{"formula": "gas-phase dissociative electron attachment e⁻ + SnH(NMe2) → Sn(NMe2)⁻ + H", "xc": "PBE0-D3(BJ)//ωB97X-D3(BJ)", "remark": "not checked against measurements", "thermochemical threshold E_th(0 K) [eV]": 1.91}